| compound | symmetry | theory | E_form [eV per atom] |
|---|---|---|---|
| Na3Ni3PtO8 | C2/m | r²SCAN+U | -1.3 |